When a neutral C atom on Sb's site in clean AlSb(110) (1.61 nm² cell) is calculated with r2SCAN+rVV10, the average C–host bond length in the topmost atomic layer is 1.97 Å, the average bond distance ⟨r⟩ to the surrounding host atoms for C in the second atomic plane is 2.01 Å, the bond length averaged over all bonds from a third-atomic-layer C atom to the host lattice is 2.03 Å, the average C–host bond length in the fourth layer is 2.03 Å and the mean C-host bond distance (C in the 6th atomic layer) is 2.04 Å.